Calculated properties

crystal & symmetry & functional & result \\
\hline
FeRuRhGe & F-43m & r2SCAN meta-GGA & unscreened intraband plasma energy 4.13 eV; lowest plasmon energy 19.99 eV; percentage of solar radiation absorbed by an opaque slab 47 %; visible transmittance T$_{vis}$ at a film thickness of 10 nm 16 %; avg. Im ε$_{inter}$ for λ from 800 to 2500 nm 14 \\
MgIr4ZnGa2 & P4/mmm & r2SCAN meta-GGA & occupation n_5d per Ir atom 8.3; centroid of the occupied Ir 5d PDOS (E$_{F}$ = 0) -2.63 eV; occupation n_3d per Zn atom 9.9; centroid of the occupied Zn 3d PDOS (E$_{F}$ = 0) -7.11 eV; occupation n_4s per Ga atom 1.2; centroid of the occupied Ga 4s PDOS (E$_{F}$ = 0) -7.77 eV \\
Ba$_{3}$InMg & Cmcm, orthorhombic & r2SCAN meta-GGA & cell volume per atom 45.0 Å³ per atom \\
Ga$_{6}$NNb$_{10}$ & P$\bar{3}$1m, trigonal & r2SCAN meta-GGA & maximum ρλ over the transport axes 47.4 ×10⁻¹⁶ Ω m² \\
I$_{3}$IrY$_{3}$ & P2$_{1}$/m, monoclinic & r²SCAN+rVV10 & shear modulus μ 18.4 GPa; E-modulus 45.4 GPa; negative ratio of transverse to axial strain 0.23; volumetric mass density 6.26 g/cm^3; K 27.5 GPa; universal anisotropy factor A$_{U}$ 0.42 \\
Rb2NiPd2O6 & C2/m & r²SCAN+U & occupation n_2p per O atom 5.0; band center ε_2p − E$_{VBM}$ of occupied O states -2.90 eV \\
Cr$_{3}$O$_{12}$SrTi$_{4}$ & Im$\bar{3}$, cubic & r²SCAN+U & cell volume per atom 10.6 Å³ per atom \\
O$_{7}$P$_{2}$V & P$\bar{1}$, triclinic & r²SCAN+U shifted to the HSE06 gap & n at 589 nm along the indicatrix axis 35° from the crystallographic c axis 1.77; refractive index at 589 nm for light polarized at 44° to b 1.81; refractive index n at 21° from [100] (λ = 589 nm) 1.90 \\
BiInO$_{2}$ & R$\bar{3}$m, rhombohedral & r2SCAN meta-GGA & formation energy per atom -1.36 eV atom⁻¹ \\
Cl$_{6}$KLiTc & P$\bar{3}$1c, trigonal & r²SCAN+rVV10 & Θ$_{CW}$ -17 K \\
Ba$_{3}$Ge$_{4}$Zn$_{2}$ & C2/m, monoclinic & r2SCAN meta-GGA & average net Bader charge per Ba atom 1.24 e; average net Bader charge per Zn atom -0.09 e; average net Bader charge per Ge atom -0.88 e \\
MnTe$_{2}$Zn & R3m, rhombohedral & r²SCAN+rVV10 & density of states effective mass for electrons 0.96 mₑ; conduction-band effective DOS at 300 K 2.4e+19 cm⁻³; E(next same-spin CB) − E(lowest CB) 0.14 eV; hole effective mass m$_{h}$* 0.69 mₑ; valence-band density-of-states effective mass 1.7 mₑ; hole effective density of states (Nv) at 300 K 5.7e+19 cm⁻³ \\